At the GFN1-xTB (tight binding) level, W substituting for Mo (site 2 of 2) in Mo3VS8 (Imm2) (1 in 6) shows a density of states N(E) averaged over approximately EF ± 0.4 eV of 0.385 states/eV per atom.

At the DFT-PBE level, the (100) face of ordered CoGe0.5Si0.5 (P21) (13.6 Å thick film) shows a surface formation energy of 1.44 J/m^2.